{"compound": "Au6Zn8Sn", "space_group": "R-3", "method": "r2SCAN", "formation energy per atom [eV per atom]": -0.17}
{"compound": "AgAs2", "space_group": "P2_1/c", "method": "r2SCAN", "r2SCAN Eg w/o SOC [eV]": 0.56}
{"compound": "Ca8ZnGa2", "space_group": "C2/m", "method": "r2SCAN", "second-order elastic constant C11 [GPa]": 42.1, "second-order elastic constant C12 [GPa]": 16.9, "second-order elastic constant C13 [GPa]": 12.3, "second-order elastic constant C22 [GPa]": 54.5, "second-order elastic constant C23 [GPa]": 20.4, "second-order elastic constant C33 [GPa]": 45.5}
{"compound": "MoGa5", "space_group": "R-3c", "method": "r2SCAN", "intensity reflection coefficient at 450 nm [%]": 55, "intensity reflection coefficient at 550 nm [%]": 53, "intensity reflection coefficient at 633 nm [%]": 54, "intensity reflection coefficient at 650 nm [%]": 54}
{"compound": "K2Cu2PaSe4", "space_group": "C2/m", "method": "r²SCAN+rVV10 shifted to the HSE06 gap", "refractive index at 589 nm nearly normal to the ab plane": 2.43, "refractive index nb at 589 nm": 2.67, "refractive index at 589 nm in a direction 3° from the a axis": 2.74}
{"compound": "FeRhCu", "space_group": "P4/nmm", "method": "r2SCAN", "DOS at the Fermi level [per eV per atom]": 0.50}
{"compound": "EuCm(PO4)2", "space_group": "I-4m2", "method": "r2SCAN", "net magnetic moment [μB per formula unit]": 6.99, "saturation magnetization [T]": 0.53}
{"compound": "Zr3Co8Al", "space_group": "R3m", "method": "r2SCAN", "V/N [Å³/atom]": 13.5}